r2SCAN gives Ca(HSeO₃)₂·H₂O [P1̄, no. 2] a volume of 12 Å³ per atom.